Computed values

When ordered As₀.₅P₀.₅Bi₂ (Cm) is calculated with HSE06+D3(BJ) (remark: doubtful: the cell and its end members may not have kept one structure), the mixing enthalpy with respect to Cm AsP₅ and Cm AsBi₅ is 27.34 meV/atom.